{"compound": "Sb₂NbAsO₁₀", "space_group": "Amm2, no. 38", "method": "MACE-MPA-0 (machine-learned potential)", "E_f [eV atom⁻¹]": -1.61}
{"compound": "scandium aluminate (ScAlO₃)", "space_group": "R3c, no. 161", "method": "PBEsol", "remark": "doubtful: it includes the strain energy of another functional's geometry", "E_f [eV atom⁻¹]": -3.35}
{"compound": "Fe2PBr", "space_group": "P4mm", "method": "MACE-MPA-0 (machine-learned potential)", "remark": "doubtful: it includes the strain energy of another functional's geometry", "E_f [eV atom⁻¹]": -0.01}
{"compound": "lithium thiophosphate (Li₃PS₄)", "space_group": "I-42m, no. 121", "method": "LDA", "E_f [eV atom⁻¹]": -1.04}
{"compound": "Ti4Ni4PtGeSi2", "space_group": "Pm", "method": "PET-OMat-S (machine-learned potential)", "E_f [eV atom⁻¹]": -0.70}
{"compound": "GaAlSb2", "space_group": "R3m", "method": "AM05", "remark": "doubtful: it includes the strain energy of another functional's geometry", "E_f [eV atom⁻¹]": -0.12}
{"compound": "CeB6", "space_group": "Pm-3m", "method": "PET-OMat-S (machine-learned potential)", "E_f [eV atom⁻¹]": -0.50, "observed": "formation enthalpy = -351.46 kJ/mol, or -0.52038 eV/atom (298 K)"}
{"compound": "Ti₃TaNi₂Al₆", "space_group": "P2/m, no. 10", "method": "SevenNet-0 (machine-learned potential)", "E_f [eV atom⁻¹]": -0.51}
{"compound": "HfZr₃Al₄N₈", "space_group": "P-3m1, no. 164", "method": "PBEsol", "remark": "doubtful: it includes the strain energy of another functional's geometry", "E_f [eV atom⁻¹]": -1.51}
{"compound": "TaVO5", "space_group": "P21/m", "system": "sheet, 1 layer", "method": "r2SCAN", "remark": "doubtful: it includes the strain energy of another functional's geometry", "E_f [eV atom⁻¹]": -2.70}
{"compound": "pyrite-type tin dioxide", "method": "PBE", "remark": "doubtful: it includes the strain energy of another functional's geometry", "E_f [eV atom⁻¹]": -1.33, "observed": "SnO2 (rutile, P42/mnm): formation enthalpy = -138.8 kcal/mol"}
{"compound": "GeSiP2", "space_group": "Cm", "method": "BLYP", "remark": "doubtful: it includes the strain energy of another functional's geometry", "E_f [eV atom⁻¹]": 0.20}
{"compound": "hafnium ditelluride (HfTe₂)", "space_group": "P-3m1, no. 164", "method": "LDA", "remark": "doubtful: it includes the strain energy of another functional's geometry", "E_f [eV atom⁻¹]": -0.82}
{"compound": "TiAl3-type Pd3In", "space_group": "I4/mmm", "method": "PBE", "remark": "doubtful: it includes the strain energy of another functional's geometry", "E_f [eV atom⁻¹]": -0.42}
{"compound": "SbAsI₆", "space_group": "R3, no. 146", "system": "two-dimensional crystal, number of layers: 1", "method": "PBE+D3(BJ)", "E_f [eV atom⁻¹]": -0.53}
{"compound": "PdPtCd₄MgZn", "space_group": "Fmm2, no. 42", "method": "PET-OMAD-S (machine-learned potential)", "E_f [eV atom⁻¹]": -0.26}